{"compound": "single water molecule incorporated molecularly or as two hydroxyl groups in amorphous InGaZnO4 with a low density of 5.53 g cm⁻³", "system": "Fermi level at the conduction band minimum, against water vapour", "method": "HSE06 (relaxed in HSE06)", "remark": "a learned potential made the glass; not checked against measurements, and a related check on crystals missed; without dispersion", "standard deviation over sites beside voids of the formation energy (charge 0, as two hydroxyls) [eV]": 0.28, "standard deviation over sites beside voids of the formation energy (charge 0, as a whole molecule) [eV]": 0.19}
{"compound": "splitting of CH3CC(O)CHC* into co-products CH3C* and CCHCO* on the (0001) face of ruthenium", "method": "harmonic transition-state theory on optB88-vdW//rev-vdW-DF2", "remark": "the same calculation in rev-vdW-DF2 missed its lab check on barriers", "log10 of the forward rate constant in s⁻¹ at 200 °C": 9.4, "log10 of the forward rate constant in s⁻¹ at 300 °C": 10.0, "log10 of the forward rate constant in s⁻¹ at 400 °C": 10.5, "log10 of the backward rate constant in site⁻¹ s⁻¹ at 300 °C and unit coverages": 2.3}
{"compound": "Mo(110) (clean surface)", "system": "dichlorobis(cyclopentadienyl)hafnium adsorbed, 1.12 nm² cell", "method": "transition-state theory on r2SCAN+rVV10", "Arrhenius desorption activation energy of the intact molecule at 250 °C [eV]": 2.39, "log10 of the frequency factor for molecular desorption in s⁻¹ at 250 °C": 18.2, "log10(k_des/s⁻¹) for molecular desorption at 150 °C": -10.3, "log10(k_des/s⁻¹) for molecular desorption at 250 °C": -4.8, "log10(k_des/s⁻¹) for molecular desorption at 350 °C": -1.2, "log10(k_des/s⁻¹) for molecular desorption at 450 °C": 1.5}
{"compound": "a-SiO2 with a surface OH coverage of 4.1 per nm²", "system": "reaction O-H* + Ru(cymene)(chd) → O-Ru(cymene)(chd·H)* (Ru(cymene)(chd) = (1,3-cyclohexadiene)(p-cymene)ruthenium), 1.45 nm² cell", "method": "optB88-vdW//r2SCAN+rVV10", "remark": "r2SCAN+rVV10 missed its lab check on barriers; a lower path may exist; one patch of a glass that a learned potential made; the saddle may be that of another motion; the slab has a lower form", "activation barrier relative to the adsorbed state [eV]": 0.58, "ΔE_TS (vs. separated reactants) [eV]": -0.99}
{"compound": "H-Si(110) surface with each top Si atom singly terminated", "system": "etch step (*Si)SiCl3 → *SiCl + SiCl2(g) (SiCl2 leaving; once the site has reacted with 2 HCl), 1.25 nm² cell", "method": "r2SCAN+rVV10", "remark": "may include the relief of strain in an etched pit", "change in supercell dipole along the outward surface normal, from the pre-reaction surface to the post-reaction surface free of gaseous products [e Å]": 0.29}
{"compound": "a-HfO2 with a surface OH coverage of 6.7 per nm²", "system": "reaction O-H* + HfCp2Me2 → O-Hf(C5H5)2Me* + CH4 (HfCp2Me2 = bis(cyclopentadienyl)dimethylhafnium) at a full inhibitor layer of butanethiol (bound by BuSH + OH* → C4H9S* + H2O; 3.3 per nm²), less one molecule per cell,, 1.19 nm² cell, gas at 10 Pa", "method": "transition-state theory on r2SCAN+rVV10", "remark": "not checked against measurements; from a constrained structure, not a true saddle; one patch of a glass that a learned potential made; the top may be a constrained point on the way into the layer; with estimated vibrations", "log10 of net reaction events per site per second at 150 °C, disregarding competing reactions": 1.1, "log10 of net reaction events per site per second at 250 °C, disregarding competing reactions": 0.4, "log10 of net reaction events per site per second at 350 °C, disregarding competing reactions": -0.1}